DFT results

When TiSn2Se6 [P-31m] is calculated with MS2, the density of states within about 0.2 eV of the Fermi energy is 0.144 states/eV per atom.
We ran AM05 on tetragonal intermetallic HfVW [P4/nmm] and found that its density of states within about 0.2 eV of the Fermi energy is 1.240 states/eV per atom.